Computed values

crystal  symmetry  method  result
LiCuNpO4  Imma  r2SCAN+U  quadrupole coupling size (Cu) 44.8 MHz; highest NQR line (Cu) 22.4 MHz
TlInCr2O8  C2/m  DFT-r2SCAN  nearest neighbours (Cr–O) 1.60 Å; nearest neighbours (In–O) 2.13 Å; nearest neighbours (Tl–O) 2.83 Å
ScMg2Au3  P4/mmm  DFT-r2SCAN  field gradient Vzz (Sc) -0.56 ×10²¹ V/m²; field gradient's asymmetry (Sc) 0.00; quadrupole coupling size (Sc) 2.97 MHz; highest NQR line (Sc) 0.636 MHz; field gradient Vzz (Mg) 0.05 ×10²¹ V/m²; field gradient's asymmetry (Mg) 0.00
Al5As2PSe3  Pmm2  r2SCAN shifted to the HSE06 gap  refractive index at 589 nm (along a) 2.70; refractive index at 589 nm (along b) 2.72; refractive index at 589 nm (along c) 2.72
Ti3TaCo2  P4/mmm  DFT-r2SCAN  log moment slope with log volume 1.83; hydrostatic bulk modulus 159 GPa
LaNd3O6  R-3  DFT-r2SCAN  electron effective mass 0.50 electron masses
LiIn2GaI4  P2/m  DFT-HSE06  computed least direct gap 1.46 eV; computed band gap with spin-orbit coupling 1.31 eV; computed least direct gap with spin-orbit coupling 1.40 eV
C14H26MnO20S2  P-1  r2SCAN+U+rVV10  mean Bader charge (Mn) 1.63 e; mean Bader charge (H) 0.52 e; mean Bader charge (C) 0.30 e; mean Bader charge (O) -1.30 e; mean Bader charge (S) 3.37 e
tetragonal Mo5Si3  I4/mcm  DFT-r2SCAN  colour CIELAB (L*) 78; colour CIELAB (a*) 2; colour CIELAB (b*) -3; colour CIELAB (C*) 4
BaMgCuGe2  I-4m2  DFT-r2SCAN  bulk modulus 59 GPa
CrFe2Ni9  P4/mmm  DFT-r2SCAN  formation energy -0.1 eV per atom
LaCu2Al4Si  P4/nmm  DFT-r2SCAN  mean interband ε2 from 800 to 2500 nm 32